Computed values

Calculations on an H atom (of a hydroxyl; nearest O at 0.966 and 2.50 Å; its O has Zn at 2.05 Å (which has 5 O), In at 2.17 Å (6 O), Zn at 2.38 Å (5 O)) at interstitial H (charge -1; as a hydroxyl; nearest metals Zn at 2.5 Å, In at 2.8 Å, Zn at 2.9 Å, Zn at 3.1 Å and In at 3.1 Å) in amorphous InZnO_x (In/Zn = 1/2) with LAK on r2SCAN geometries (remark: such values missed their lab check, which had only other elements; a learned potential made the glass; it may ionize in a larger cell; metals trap two of the electrons, and in HSE06 such forms are almost never as stable as charge +1) yield a ²H quadrupole coupling constant C_Q of 0.303 MHz and an asymmetry parameter of the nuclear quadrupole interaction of 0.02.

Calculations on Cr on Al's site in InAl3As4 (P-43m) (an ordered alloy) with r2SCAN yield a d_NN(Cr–As) at q = -2 of 2.52 angstrom and a Cr dopant offset from the lattice site at q = -2 of 0.01 angstrom.

Calculations on the etch step (*O)SiF3 + H2O(g) → *OH + SiF3(OH)(g) (H2O breaking the last Si-O back bond; once the site has reacted with 2 HF; the site also has a dative bond to *NH2) on a-Si2N2O (1.7 NH2 nm⁻², 3.4 OH nm⁻², 3.4 NH nm⁻²) (reacting Si with initial Si–F 1.64, 1.64, 1.67 Å, Si–N 1.74 Å and Si–O 1.77 Å, 1.77 Å bond cleaved, 1.18 nm² supercell) with r2SCAN+rVV10 (remark: its edge-sharing tetrahedra may be unusually reactive; one patch of a glass that a learned potential made; one site of one small amorphous model; other bonds change too; the reference surface relaxed to a lower form; the surface is metastable, as it has a lower form) yield a zero-point correction ΔE_ZPE to the energy of reaction from isolated reactants to isolated products of -0.01 eV.

With TASK on r2SCAN geometries, we obtain for Ce-doped InGaZnO4 (R3m, 6.25% of Ga sites, 7.7×10²⁰ cm⁻³) (non-SOC calculation, crystal with distinct Ga and Zn layers, ordered array of charge-neutral dopants, undoped lattice constants from r2SCAN) (remark: not checked against measurements; its carriers are neither clearly free nor bound) a mean energy of the lowest majority-spin Ce f level in the conduction band (above the valence band edge) of 3.10 eV, a bottom of the lowest majority-spin Ce f level in the conduction band (above the valence band edge) of 3.04 eV, a top of the lowest majority-spin Ce f level in the conduction band (above the valence band edge) of 3.13 eV, a filling of the lowest majority-spin Ce f level in the conduction band of 91 % and a share on Ce of the lowest majority-spin Ce f level in the conduction band of 84 %.

Calculations on the NH3* + I* → NH2* + HI* reaction on η2-phase CuAl(001) (Al/Cu-terminated, b < c < a) with rev-vdW-DF2 yield a length of the breaking N-H bond in the transition state of 2.74 angstrom, a d_TS(H-I), forming bond of 1.66 angstrom, a magnitude of the imaginary vibrational wavenumber at the saddle point, slab kept rigid of 365 cm-1, a q_Bader(ads) at the TS of -0.85 e and a zero-point energy contribution to the forward activation barrier of -0.23 eV.

With DD-r2SCAN, we obtain for P at the N position complexed with Cd at the Ga position in wurtzite gallium mononitride (ground-state structure at each charge state q) (remark: the pair may not be bound; not checked against measurements) a V_rel (q = -1, E_F = VBM) of 22.2 Å³, a defect relaxation volume in charge state -1 at E_F = E_CBM of 16.1 Å³, a sensitivity of the defect formation energy to biaxial tensile strain in the (001) plane, charge state -1, electron chemical potential at the VBM of -452 meV/% and a ∂E_form/∂ε for [100] uniaxial loading with free lateral relaxation, tensile strain positive, charge -1, Fermi energy at the VBM of -152 meV/%.

Calculations on a Si-on-Hf antisite defect complexed with La at the Hf position in hafnon (hafnium(IV) silicate) (charge -2, spin 1/2, about C1 symmetry, nucleus: O with 2 Si at 1.64 to 1.71 Å and 1 La at 2.46 Å, 1.71 Å from the atom with the most spin) with r2SCAN on HSE06 geometries yield a C_Q(¹⁷O) of -5.89 MHz and a spin density integrated over the atom's Voronoi cell of 0.036 electrons.

With r2SCAN + harmonic transition-state theory, we obtain for B migration by the interstitial mechanism in Ni2Al3 (P-3m1) (at rest B takes a site of Ni and pushes that atom out, in the fastest direction, within the (001) plane) (remark: not checked against measurements; the lowest interstitial has a host atom off its site, which may take a high barrier to reach; in the undisturbed crystal it would dissolve less, bind to vacancies more strongly and perhaps move faster; reaching this path from the most stable site may cost more) a common logarithm of the diffusion constant in m² s⁻¹ at 100 °C of -18.8, a common logarithm of the diffusion constant in m² s⁻¹ at 400 °C of -13.5, a common logarithm of the diffusion constant in m² s⁻¹ at 800 °C of -11.1, an Arrhenius activation energy E_a of diffusion at 400 °C of 0.87 eV and a base-10 logarithm of the Arrhenius prefactor for diffusion in m²/s at 400 °C of -7.0.

With PBEsol, we obtain for Rh on Fe's site in bcc Fe (Im-3m) a local magnetic moment on the solute atom of 0.7 μB and a change in total magnetic moment due to the defect of 0.0 μB.

Calculations on an interstitial H atom complexed with an O vacancy in zirconium(IV) silicate (#141) (charge -2, spin 1/2, about C1 symmetry, nucleus: Si with 4 O at 1.59 to 1.64 Å, 3.23 Å from the atom with the most spin) with r2SCAN on HSE06 geometries (remark: the isotropic part lacks core polarization) yield an isotropic part of the ²⁹Si hyperfine tensor of -10.3 MHz and a ²⁹Si anisotropic hyperfine parameter b (with A∥ = a + 2b) of -0.87 MHz.

Calculations on Zr at the Hf position complexed with Y at the Hf position in polar orthorhombic hafnium(IV) oxide (#29) (spin-1 center in the +1 charge state, symmetry close to C1) with HSE06 (remark: the electron may be partly the host's own) yield a total spin population on the Hf atoms of -0.08 electrons, a total spin population on the O atoms of 2.07 electrons, a total spin population on the Y atoms of 0.00 electrons and a total spin population on the Zr atoms of 0.00 electrons.

With harmonic transition-state theory on RPBE//rev-vdW-DF2, we obtain for the reaction PH* → H* + P* on Al/Cu-terminated θ-CuAl2(101) a log10(k_f/s⁻¹) at 200 °C of 7.8, a log10(k_f/s⁻¹) at 300 °C of 8.7, a log10(k_f/s⁻¹) at 400 °C of 9.3 and a log10 of the reverse rate constant in s⁻¹ at 300 °C, per site at unit coverages of 6.5.

With optB86b-vdW, we obtain for a bilayer of GaSe-type GaInSe2 (Se-In-Ga-Se from the bottom) on SnSe2 in AbC AbbA stacking (stacking written from the bottom layer up, anion sites capitalized, lattice mismatch fully accommodated by strain) (remark: not checked against measurements) an E_VBM − E_vac (top side) of -5.755 eV and a CB edge position vs. top vacuum level of -5.126 eV.

With r2SCAN, we obtain for Zn2SnO4 (P4122):W_Sn 12.5%, 1.5×10²¹ cm⁻³ (periodic neutral impurities, r2SCAN lattice of the undoped host, spin-orbit coupling neglected) (remark: the same calculation in HSE06 missed its lab check; dopant states pin the Fermi level, so the carrier count is an estimate) a Moss–Burstein shift from rigid-band filling of the pure host to the same electron concentration of 0.583 eV, an electron optical mass (pristine host, rigid-band model, same carrier concentration) of 0.333 m_e and a rigid-band unscreened plasma energy of the pristine host at equal electron density of 1.13 eV.

Calculations on the reaction Ni(Cp)* → Ni* + (Cp)* on Al-terminated NiAl(100) with harmonic transition-state theory on rev-vdW-DF2 (remark: this method missed its lab check on barriers; a much lower path may exist; the saddle is mainly another motion than the bond's breaking) yield a log10(k_f/s⁻¹) at 200 °C of 2.1, a log10(k_f/s⁻¹) at 300 °C of 3.9, a log10(k_f/s⁻¹) at 400 °C of 5.2 and a log10 of the reverse rate constant in s⁻¹ at 300 °C, per site at unit coverages of 4.3.

With HSE06, we obtain for Sn on Ga's site with added H near the interface of amorphous SiO2 on β-Ga2O3(-201) (at a depth of 2.6 Å inside the β-Ga2O3, measured from interface 1) (remark: one site in one model; shallow levels aren't counted; includes a wider rearrangement of the stack) an equilibrium charge state for E_F at E_V of β-Ga2O3 of 2 e and an equilibrium charge state for E_F at E_C of β-Ga2O3 of 0.00 e.